Simulation summary

DFT-r2SCAN run on Ir6MnCr (P4/mmm, no. 123) finished: imaginary dielectric function ε2 (interband only) at 3 eV = 30, imaginary dielectric function ε2 (interband only) at 5 eV = 7.5
GW (G₀W₀@HSE06) run on VSbO4 (I4_1md, no. 109) finished: computed band gap = 2.14 eV
DFT-r2SCAN run on Y2Pd4Al5 (Fmmm) finished: reflectance at 450 nm = 40 %, reflectance at 550 nm = 54 %, reflectance at 633 nm = 57 %, reflectance at 650 nm = 58 %
DFT-r2SCAN run on Ca2NiCu3Sb4 (P-4m2) finished: reflectance at 450 nm = 49 %, reflectance at 550 nm = 44 %, reflectance at 633 nm = 37 %, reflectance at 650 nm = 38 %
r2SCAN+rVV10 run on Na2As2Se5 (C2/m) finished: ΔHf = -0.47 eV atom⁻¹
DFT-HSE06 run on Rb2VCl6 (Immm) finished: max. abs. magnetic moment per V atom (within atomic spheres) = 0.94 μB
r2SCAN+rVV10 run on Rb2GdTbTe4 (P-3m1) finished: minimum terbium–tellurium bond distance d_min = 3.11 angstrom, minimum gadolinium–tellurium bond distance d_min = 3.12 angstrom, minimum rubidium–tellurium bond distance d_min = 3.62 angstrom
r2SCAN+rVV10 run on UBa3LiS6 (R-3c, no. 167) finished: ΔHf = -2.14 eV atom⁻¹
DFT-r2SCAN run on Ni2Ba2CsH11 (I4/mmm, no. 139) finished: hydrogen 1s occupation number per atom = 1.4, mean energy of the filled hydrogen 1s states measured from the valence band edge = -4.01 eV
r2SCAN+U run on RbFeS2O8 (C2/m, no. 12) finished: minimum sulfur–oxygen bond distance d_min = 1.45 angstrom, minimum iron–oxygen bond distance d_min = 1.97 angstrom, minimum rubidium–oxygen bond distance d_min = 2.98 angstrom
DFT-r2SCAN run on Cu5La (F-43m, no. 216) finished: lanthanum electric field gradient (Vzz) = 0.00 ×10²¹ V/m²
DFT-r2SCAN run on BaSc(AsO4)2 (C2/m) finished: resistivity × MFP, worst axis = 320 ×10⁻¹⁶ Ω m², current spin polarisation P = -100 %
DFT-r2SCAN run on Ir2V4CN (P-3m1, no. 164) finished: reflectance at 450 nm = 64 %, reflectance at 550 nm = 68 %, reflectance at 633 nm = 67 %, reflectance at 650 nm = 66 %
r2SCAN+rVV10 run on SrBaAs6 (Cm, no. 8) finished: average atomic basin volume of barium from Bader analysis = 26.3 Å3, average atomic basin volume of strontium from Bader analysis = 20.3 Å3, average atomic basin volume of arsenic from Bader analysis = 27.3 Å3
DFT-r2SCAN run on Au5Pd5Y2 (C2/m, no. 12) (remark: metallic, and in good metals electrons carry most of the heat) finished: electronic thermal conductivity from the Wiedemann–Franz law at 300 K = 60 W/m-K, ratio of bulk modulus to shear modulus = 3.46, longitudinal sound velocity vL = 3.80 km s⁻¹, sound velocity vT (shear mode) = 1.74 km s⁻¹, average speed of sound = 1.96 km s⁻¹, ΘD = 224 K, theoretical minimum κL = 0.60 W/m-K
r2SCAN with spin–orbit coupling run on C26H34Cl4NOPPd (P1, no. 1) finished: valence-band spin splitting Δv = 13 meV, valence-band spin-splitting constant = 0.08 eV Å, CB spin splitting = 0.00 meV